compound	system	functional	remark	result
dangling bond on an N atom bonded to three Ga, near SiO2/polar-GaN interfaces	1.0 Å into the GaN from interface 2, the N face, (000-1), of GaN against SiO2	HISS	one site in one model; the same calculation in HSE06 failed its lab check on Si and SiC	E(0/-1) − EV, with EV of GaN 2.10 eV
Ga vacancy near the interface of Al2O3 on GaN(0001)	6.1 Å into the GaN from interface 1, the Ga face, (0001), of GaN against Al2O3, at a site bonded to 4 N	TASK	one site in one model; not converged with the cell's size; the same calculation in HSE06 missed its lab check	E(-2/-3) − EV, with EV of GaN 1.72 eV
N3≡Ga• dangling bond near the Si3N4/GaN polar-face interfaces	0.6 Å into the GaN from interface 1, the Ga face, (0001), of GaN against Si3N4	TASK	one site in one model; the defect moves or rebonds away from this site; the same calculation in HSE06 failed its lab check on Si and SiC	E(+1/-1) − EV, with EV of GaN 1.99 eV
near-interface H interstitial at coherently strained Al0.25Ga0.75N on GaN(0001)	2.7 Å into the GaN from interface 1, the Ga face, (0001), of GaN against Al0.25Ga0.75N, bonded to 1 Ga + 1 N at charge +1, bonded to 3 Ga at charge -1	TASK	one site in one model; a metastable level in HSE06; the same calculation in HSE06 missed its lab check	E(0/-1) − EV, with EV of GaN 1.47 eV
Ga vacancy near the interface of coherently strained Al0.5Ga0.5N on GaN(0001)	6.0 Å into the Al0.5Ga0.5N from interface 2, the N face, (000-1), of GaN against Al0.5Ga0.5N, at a site bonded to 4 N	DFT-HSE06	one site in one model; this method missed its lab check	E(0/-1) − EV, with EV of GaN 1.18 eV; (0/-1) charge transition level below the CBM of GaN 2.03 eV; E(0/-1) − EV, with EV of Al0.5Ga0.5N 1.65 eV; (0/-1) charge transition level below the CBM of Al0.5Ga0.5N 2.50 eV; E(-1/-2) − EV, with EV of GaN 1.58 eV; (-1/-2) charge transition level below the CBM of GaN 1.63 eV
H_i near the Al2SiO5/GaN(0001) interface	5.1 Å into the GaN from interface 2, the N face, (000-1), of GaN against Al2SiO5, bonded to 1 Ga + 1 N at charge +1, bonded to 3 Ga at charge -1	DFT-r2SCAN	one site in one model; one charge is only metastable; the same calculation in HSE06 missed its lab check	E(+1/0) − EV, with EV of GaN 2.97 eV